Calculated properties

| formula | space group | system | method | remark | result |
|---|---|---|---|---|---|
| Ru4Ag2CuNi5 | Cm | Cm order with 22% unlike pairs | DFT-HSE06 | doubtful: the run may have ended in a false, metastable or unconverged electronic or spin state | density of states within about 0.4 eV of the Fermi energy 0.373 states/eV per atom; spin polarisation in the vicinity of the Fermi level -41.05 % |
| Zr2Pt2Se7Te | P3m1 | +3.6% shear strain between [1-100] and [11-20] | DFT (LDA) | - | density of states within about 0.4 eV of the Fermi energy 0.253 states/eV per atom |
| GaMg2 | P-62c | - | DFT (LDA) | - | density of states within about 0.4 eV of the Fermi energy 0.359 states/eV per atom |
| Sn6Ge5Si | P3m1 | - | mBEEF | - | density of states within about 0.4 eV of the Fermi energy 0.147 states/eV per atom |
| Al6NbTi | Cmme | at 4 GPa | DFT-r2SCAN | - | density of states within about 0.4 eV of the Fermi energy 0.282 states/eV per atom |
| PtCo2SiGe | Amm2 | at 2 GPa | DFT-PBEsol | - | density of states within about 0.4 eV of the Fermi energy 0.798 states/eV per atom; maximum local spin moment 0.884 μB |
| CrBi4Te7 | C2/m | +0.8% biaxial strain in the (010) plane | DFT-r2SCAN | - | density of states within about 0.4 eV of the Fermi energy 0.170 states/eV per atom; spin polarisation in the vicinity of the Fermi level 85.03 %; maximum local spin moment 3.840 μB; strain energy Es 0.621 meV/atom; ⟨σ∥⟩ (tension positive) 0.346 GPa |
| Co3Ru2Si10 | R-3m | - | LAK | - | density of states within about 0.4 eV of the Fermi energy 0.319 states/eV per atom |
| Ni2ZrMg | P4/mmm | P4/mmm order with 33% unlike pairs | vdW-DF2 | - | density of states within about 0.4 eV of the Fermi energy 0.703 states/eV per atom |
| AgNi4Se8 | F-43m | +1.6% uniaxial strain along [111] | r²SCAN+rVV10 | - | density of states within about 0.4 eV of the Fermi energy 0.542 states/eV per atom; strain energy Es 0.982 meV/atom; applied uniaxial stress (σ > 0 for tension) 1.029 GPa |
| Ga2Ir4Sr4SiGe | I4mm | -1.2% uniaxial strain along [100] | TM | - | density of states within about 0.4 eV of the Fermi energy 0.495 states/eV per atom |
| Mo4Co2NiPt | Pmm2 | - | DFT-HSE06 | - | density of states within about 0.4 eV of the Fermi energy 0.532 states/eV per atom |